{"formula": "aqueous H2O2 oxidation of the Ge–H bond in the SiGe model cluster Ge(SiH3)2F–H", "case": "3 further explicit waters, etchant at 1 mol/L, multistep oxidation", "xc": "ωB97M-V/SMD//B3LYP-D4", "remark": "this method missed its lab check; probably too high, as this functional overestimates saddles with a long O-O bond; ωB97M-V's barriers for Ge and SiGe are far above those from measured etch rates", "Gibbs free energy barrier at 25 °C (largest rise from the reactants or any preceding minimum) [kJ/mol]": 141.3, "log10 of the Eyring rate constant per bond (s⁻¹) at 25 °C and 1 M etchant": -12.0, "Eyring log(k2/M⁻¹ s⁻¹) per bond at 25 °C and infinite dilution": -12.0}
{"formula": "aqueous-phase scission of the silicon–nitrogen bond in Si(NH2)3-NHCH3 (a molecular model for SiCN) by HF", "case": "3 further explicit waters, etchant at 1 mol/L, associative path", "xc": "PBE0-D3(BJ)/SMD//B3LYP-D4", "remark": "this method missed its lab check; ωB97M-V's Si-N barriers are far below those from measured etch rates", "Gibbs free energy barrier at 25 °C (largest rise from the reactants or any preceding minimum) [kJ/mol]": 26.2, "log10 of the Eyring rate constant per bond (s⁻¹) at 25 °C and 1 M etchant": 8.2}
{"formula": "acid hydrolysis of the Si–O bond in the low-k organosilicate cluster model Si(OSiH3)2(CH3)-OSiH3 by aqueous H3O⁺", "case": "3 further explicit waters, etchant at 1 mol/L, associative path", "xc": "PBE0-D3(BJ)/SMD//B3LYP-D4", "remark": "this method missed its lab check; probably too high, as the hydronium must stay beside the bond", "Gibbs free energy barrier at 25 °C (largest rise from the reactants or any preceding minimum) [kJ/mol]": 96.9, "log10 of the Eyring rate constant per bond (s⁻¹) at 25 °C and 1 M etchant": -4.2}
{"formula": "the aqueous cleavage of the Ge-Si bond of GeHF2-SiH3 (a cluster model of SiGe) by F⁻", "case": "3 further explicit waters, etchant at 1 mol/L, an alternative to the lowest path found, associative path", "xc": "ωB97M-V/C-PCM//B3LYP-D4", "remark": "this method missed its lab check; rough, as a constrained structure stands in for a saddle; ωB97M-V's barriers for Ge and SiGe are far above those from measured etch rates", "Gibbs free energy barrier at 25 °C (largest rise from the reactants or any preceding minimum) [kJ/mol]": 142.5}
{"formula": "Nb–N bond cleavage in NbO(OH)2-NHNbO(OH)2 (a cluster model of an oxidized niobium nitride surface) by H3PO4 in aqueous solution", "case": "3 further explicit waters, etchant at 1 mol/L, a path on which the metal first binds the new group", "xc": "r2SCAN-D4/SMD//B3LYP-D4", "remark": "this method missed its lab check; another path, with a much lower barrier, may be taken instead; the metal has fewer neighbors than in many solids, so may react far more easily than its film; the metal may hold too few waters; ωB97M-V's barriers on metals are below measured ones; forms with a further bridge, which can be much lower, were left out", "Gibbs free energy barrier at 25 °C (largest rise from the reactants or any preceding minimum) [kJ/mol]": 22.6, "log10 of the Eyring rate constant per bond (s⁻¹) at 25 °C and 1 M etchant": 8.8}
{"formula": "cleavage of the B–O bond of [B(OH)2F-OSiH3]⁻ (a cluster model for borosilicate glass) by OH⁻ in water", "case": "3 further explicit waters, etchant at 1 mol/L, dissociative path", "xc": "LC-ωPBE-D3(BJ)/SMD//B3LYP-D4", "remark": "this method missed its lab check; continuum solvation is poor at so high a charge", "Gibbs free energy barrier at 25 °C (largest rise from the reactants or any preceding minimum) [kJ/mol]": 90.8, "log10 of the Eyring rate constant per bond (s⁻¹) at 25 °C and 1 M etchant": -3.1}
{"formula": "cleavage of the Si–O bond by aqueous OH⁻ in the Si(OH)3-OSi(OH)F2 cluster model of SiO2", "case": "3 further explicit waters, etchant at 1 mol/L, associative path", "xc": "ωB97M-V/C-PCM//B3LYP-D4", "remark": "this method missed its lab check", "Gibbs free energy barrier at 25 °C (largest rise from the reactants or any preceding minimum) [kJ/mol]": 73.5, "log10 of the Eyring rate constant per bond (s⁻¹) at 25 °C and 1 M etchant": -0.1}
{"formula": "aqueous cleavage of the Ga-O bond of Ga(OH)2(H2O)-OZn(OH)(H2O)2 (a cluster model of an oxide of In, Ga, Zn or Sn, such as IGZO or ITO) by HF with H3O⁺", "case": "3 further explicit waters, etchant at 1 mol/L, its parts already together, a path on which the metal first binds the new group", "xc": "PBE0-D3(BJ)/SMD//B3LYP-D4", "remark": "this method missed its lab check; the metal has fewer neighbors than in many solids, so may react far more easily than its film; the metal may hold too few waters; ωB97M-V's barriers on metals are below measured ones; forms with a further bridge, which can be much lower, were left out", "Gibbs free energy barrier at 25 °C (largest rise from the reactants or any preceding minimum) [kJ/mol]": 57.7, "log₁₀(k_TST/s⁻¹) per bond (25 °C, [preassociated etchant] = 1 M)": 2.7}
{"formula": "aqueous cleavage of the Si-O bond of Si(OH)3-OAs(OH)2 (a cluster model of arsenic-doped oxide) by HF with H3O⁺", "case": "3 further explicit waters, etchant at 1 mol/L, its parts already together, an alternative to the lowest path found, associative path", "xc": "LC-ωPBE-D3(BJ)/SMD//B3LYP-D4", "remark": "this method missed its lab check", "Gibbs free energy barrier at 25 °C (largest rise from the reactants or any preceding minimum) [kJ/mol]": 56.5}
{"formula": "the aqueous cleavage of the Si-H bond of Si(OH)F2-H by OH⁻", "case": "3 further explicit waters, etchant at 1 mol/L, associative path", "xc": "LC-ωPBE-D3(BJ)/SMD//B3LYP-D4", "remark": "this method missed its lab check", "Gibbs free energy barrier at 25 °C (largest rise from the reactants or any preceding minimum) [kJ/mol]": 75.2, "log10 of the Eyring rate constant per bond (s⁻¹) at 25 °C and 1 M etchant": -0.4}
{"formula": "aqueous cleavage of the Si-O bond of Si(CH3)(OH)2-OSiH3 (a cluster model of a low-k organosilicate) by NH2OH (by its O)", "case": "3 further explicit waters, etchant at 1 mol/L, associative path", "xc": "ωB97M-V/SMD//B3LYP-D4", "remark": "this method missed its lab check", "Gibbs free energy barrier at 25 °C (largest rise from the reactants or any preceding minimum) [kJ/mol]": 98.9, "log10 of the Eyring rate constant per bond (s⁻¹) at 25 °C and 1 M etchant": -4.5, "Eyring log(k2/M⁻¹ s⁻¹) per bond at 25 °C and infinite dilution": -4.5}
{"formula": "the aqueous cleavage of the Si-Si bond of Si(SiH3)3-SiH3 (a cluster model of silicon) by HF2⁻", "case": "3 further explicit waters, etchant at 1 mol/L, an alternative to the lowest path found, associative path", "xc": "PBE0-D3(BJ)/SMD//B3LYP-D4", "remark": "this method missed its lab check", "Gibbs free energy barrier at 25 °C (largest rise from the reactants or any preceding minimum) [kJ/mol]": 141.6}
{"formula": "Si-Si scission by HF2⁻(aq) (Si model cluster: SiH2(OH)-SiF3)", "case": "3 further explicit waters, etchant at 1 mol/L, an alternative to the lowest path found, associative path", "xc": "ωB97M-V/SMD//B3LYP-D4", "remark": "this method missed its lab check", "Gibbs free energy barrier at 25 °C (largest rise from the reactants or any preceding minimum) [kJ/mol]": 26.7}
{"formula": "aqueous cleavage of the Ge-S bond of Ge(OH)3-SGeH3 (a cluster model of sulfur-passivated germanium) by water", "case": "3 further explicit waters, in pure water, an alternative to the lowest path found, associative path", "xc": "ωB97M-V/SMD//B3LYP-D4", "remark": "this method missed its lab check", "Gibbs free energy barrier at 25 °C (largest rise from the reactants or any preceding minimum) [kJ/mol]": 91.4}
{"formula": "acetic acid-induced Sn–O scission in Sn(OH)3-OSn(OH)3 (a cluster mimicking SnO2) in aqueous medium", "case": "3 further explicit waters, etchant at 1 mol/L, a path on which the metal first binds the new group", "xc": "PBE0-D3(BJ)/SMD//B3LYP-D4", "remark": "this method missed its lab check; the metal has fewer neighbors than in many solids, so may react far more easily than its film; the metal may hold too few waters; ωB97M-V's barriers on metals are below measured ones; forms with a further bridge, which can be much lower, were left out", "Gibbs free energy barrier at 25 °C (largest rise from the reactants or any preceding minimum) [kJ/mol]": 51.8, "log10 of the Eyring rate constant per bond (s⁻¹) at 25 °C and 1 M etchant": 3.7}
{"formula": "aqueous cleavage of the Si-Si bond of Si(OSiH3)(SiH3)(OH)-SiH3 (a cluster model of silicon with oxygen) by OH⁻", "case": "3 further explicit waters, etchant at 1 mol/L, associative path", "xc": "ωB97M-V/C-PCM//B3LYP-D4", "remark": "this method missed its lab check", "Gibbs free energy barrier at 25 °C (largest rise from the reactants or any preceding minimum) [kJ/mol]": 47.5, "log10 of the Eyring rate constant per bond (s⁻¹) at 25 °C and 1 M etchant": 4.5}
{"formula": "aqueous-phase water attack that cleaves the Si-C bond of a low-k carbon-doped oxide model (the SiF3-CH3 cluster)", "case": "2 further explicit waters, in pure water, associative path", "xc": "ωB97M-V/C-PCM//B3LYP-D4", "remark": "this method missed its lab check", "Gibbs free energy barrier at 25 °C (largest rise from the reactants or any preceding minimum) [kJ/mol]": 162.2, "log10(k_Eyring/s⁻¹) per bond at 25 °C in pure water": -15.6}
{"formula": "the aqueous cleavage of the Si-N bond of Si(CH2SiH3)(OH)2-NHSiH3 (a cluster model of SiCN) by OH⁻", "case": "3 further explicit waters, etchant at 1 mol/L, associative path", "xc": "LC-ωPBE-D3(BJ)/SMD//B3LYP-D4", "remark": "this method missed its lab check; ωB97M-V's Si-N barriers are far below those from measured etch rates", "Gibbs free energy barrier at 25 °C (largest rise from the reactants or any preceding minimum) [kJ/mol]": 74.0, "log10 of the Eyring rate constant per bond (s⁻¹) at 25 °C and 1 M etchant": -0.2}
{"formula": "water attack on cluster-modeled InSb (InCl2(H2O)-SbH2) with In-Sb bond rupture in aqueous solution", "case": "3 further explicit waters, in pure water, hydrolysis", "xc": "PBE0-D3(BJ)/SMD//B3LYP-D4", "remark": "this method missed its lab check; the metal has fewer neighbors than in many solids, so may react far more easily than its film; the metal may hold too few waters; ωB97M-V's barriers on metals are below measured ones", "Gibbs free energy barrier at 25 °C (largest rise from the reactants or any preceding minimum) [kJ/mol]": 113.8, "log10(k_Eyring/s⁻¹) per bond at 25 °C in pure water": -7.1}
{"formula": "two-HF pathway for W–O cleavage in the WO2(OH)-OWO2OH model of WO3 in aqueous solution", "case": "3 further explicit waters, etchant at 1 mol/L, its parts already together, a path on which the metal first binds the new group", "xc": "ωB97M-V/SMD//B3LYP-D4", "remark": "this method missed its lab check; rough, as its top isn't a saddle; the metal has fewer neighbors than in many solids, so may react far more easily than its film; the metal may hold too few waters; ωB97M-V's barriers on metals are below measured ones; forms with a further bridge, which can be much lower, were left out", "Gibbs free energy barrier at 25 °C (largest rise from the reactants or any preceding minimum) [kJ/mol]": 46.4, "log₁₀(k_TST/s⁻¹) per bond (25 °C, [preassociated etchant] = 1 M)": 4.7}
{"formula": "Si-N bond breaking by H2O (H3PO4-assisted, aqueous, Si3N4 cluster model Si(NH2)F2-N(SiH3)2)", "case": "3 further explicit waters, etchant at 1 mol/L, an alternative to the lowest path found, associative path", "xc": "ωB97M-V/C-PCM//B3LYP-D4", "remark": "this method missed its lab check; ωB97M-V's Si-N barriers are far below those from measured etch rates", "Gibbs free energy barrier at 25 °C (largest rise from the reactants or any preceding minimum) [kJ/mol]": 75.8}
{"formula": "the aqueous cleavage of the Si-Si bond of SiH(OH)2-SiH3 (a cluster model of silicon) by water", "case": "3 further explicit waters, in pure water, direct path with no adduct", "xc": "ωB97M-V/C-PCM//B3LYP-D4", "remark": "this method missed its lab check", "Gibbs free energy barrier at 25 °C (largest rise from the reactants or any preceding minimum) [kJ/mol]": 101.3, "log10(k_Eyring/s⁻¹) per bond at 25 °C in pure water": -4.9}
{"formula": "aqueous cleavage of the P-O bond of PO(OH)2-OSi(OH)3 (a cluster model of phosphosilicate glass) by HF with H3O⁺", "case": "3 further explicit waters, etchant at 1 mol/L, its parts already together, an alternative to the lowest path found, associative path", "xc": "ωB97M-V/SMD//B3LYP-D4", "remark": "this method missed its lab check", "Gibbs free energy barrier at 25 °C (largest rise from the reactants or any preceding minimum) [kJ/mol]": 98.8}
{"formula": "aqueous HF + H3O⁺ etch step on SiN_x (cage cluster Si4(NH)6, Si-N bond broken at corner SiF-NH, other corners H-passivated)", "case": "3 further explicit waters, etchant at 1 mol/L, its parts already together, associative path", "xc": "ωB97M-V/C-PCM//B3LYP-D4", "remark": "this method missed its lab check; ωB97M-V's Si-N barriers are far below those from measured etch rates", "Gibbs free energy barrier at 25 °C (largest rise from the reactants or any preceding minimum) [kJ/mol]": 14.9, "log₁₀(k_TST/s⁻¹) per bond (25 °C, [preassociated etchant] = 1 M)": 10.2}
{"formula": "the aqueous cleavage of the Si-O bond of SiF-O at a corner of the cage Si4O6, whose other corners bear H (a cluster model of SiO2) by HF", "case": "3 further explicit waters, etchant at 1 mol/L, associative path", "xc": "LC-ωPBE-D3(BJ)/SMD//B3LYP-D4", "remark": "this method missed its lab check", "Gibbs free energy barrier at 25 °C (largest rise from the reactants or any preceding minimum) [kJ/mol]": 38.8, "log10 of the Eyring rate constant per bond (s⁻¹) at 25 °C and 1 M etchant": 6.0}
{"formula": "aqueous cleavage of the Si-O bond of Si(CH3)-O at a corner of the cage Si4O6, whose other corners bear H (a cluster model of a low-k organosilicate) by water", "case": "3 further explicit waters, in pure water, direct path with no adduct", "xc": "ωB97M-V/C-PCM//B3LYP-D4", "remark": "this method missed its lab check", "Gibbs free energy barrier at 25 °C (largest rise from the reactants or any preceding minimum) [kJ/mol]": 96.3, "log10(k_Eyring/s⁻¹) per bond at 25 °C in pure water": -4.1}
{"formula": "cleavage of the In–N bond by aqueous HF2⁻ in the In(OH)F(H2O)-NHIn(OH)2(H2O) cluster model of InN", "case": "3 further explicit waters, etchant at 1 mol/L, an alternative to the lowest path found, a path on which the metal first binds the new group", "xc": "r2SCAN-D4/SMD//B3LYP-D4", "remark": "this method missed its lab check; the metal has fewer neighbors than in many solids, so may react far more easily than its film; the metal may hold too few waters; ωB97M-V's barriers on metals are below measured ones; forms with a further bridge, which can be much lower, were left out", "Gibbs free energy barrier at 25 °C (largest rise from the reactants or any preceding minimum) [kJ/mol]": 73.9}
{"formula": "the aqueous oxidation of the Si-Si bond of SiH2(OH)-SiH2OH (a cluster model of silicon) by H2O2", "case": "3 further explicit waters, etchant at 1 mol/L, an alternative to the lowest path found, multistep oxidation", "xc": "DLPNO-CCSD(T)/CBS//B3LYP-D4 plus ωB97M-V/SMD solvation", "remark": "this method missed its lab check", "Gibbs free energy barrier at 25 °C (largest rise from the reactants or any preceding minimum) [kJ/mol]": 96.5}
{"formula": "the aqueous cleavage of the Ge-Ge bond of Ge(SiH3)2(OH)-GeH3 (a cluster model of SiGe) by water", "case": "3 further explicit waters, in pure water, an alternative to the lowest path found, direct path with no adduct", "xc": "LC-ωPBE-D3(BJ)/SMD//B3LYP-D4", "remark": "this method missed its lab check; the vibrations don't confirm a saddle; ωB97M-V's barriers for Ge and SiGe are far above those from measured etch rates", "Gibbs free energy barrier at 25 °C (largest rise from the reactants or any preceding minimum) [kJ/mol]": 158.9}
{"formula": "H3PO4-aided Si-O hydrolysis step in aqueous etching of Ti silicate (cluster model Si(OH)3-OTi(OH)3)", "case": "3 further explicit waters, etchant at 1 mol/L, associative path", "xc": "r2SCAN-D4/SMD//B3LYP-D4", "remark": "this method missed its lab check; the metal has fewer neighbors than in many solids, so may react far more easily than its film; the metal may hold too few waters; forms with a further bridge, which can be much lower, were left out", "Gibbs free energy barrier at 25 °C (largest rise from the reactants or any preceding minimum) [kJ/mol]": 69.3, "log10 of the Eyring rate constant per bond (s⁻¹) at 25 °C and 1 M etchant": 0.6}
{"formula": "aqueous cleavage of the Si-C bond of Si(OH)3-C≡CH (a cluster model of a low-k film, as made or after a plasma) by water", "case": "3 further explicit waters, in pure water, an alternative to the lowest path found, associative path", "xc": "LC-ωPBE-D3(BJ)/SMD//B3LYP-D4", "remark": "this method missed its lab check", "Gibbs free energy barrier at 25 °C (largest rise from the reactants or any preceding minimum) [kJ/mol]": 113.8}
{"formula": "F⁻-assisted Si–O hydrolysis step in the aqueous etching of SiO2 (modeled by the Si(OSiH3)F2-OSiH3 cluster)", "case": "3 further explicit waters, etchant at 1 mol/L, associative path", "xc": "PBE0-D3(BJ)/SMD//B3LYP-D4", "remark": "this method missed its lab check", "Gibbs free energy barrier at 25 °C (largest rise from the reactants or any preceding minimum) [kJ/mol]": 48.2, "log10 of the Eyring rate constant per bond (s⁻¹) at 25 °C and 1 M etchant": 4.4}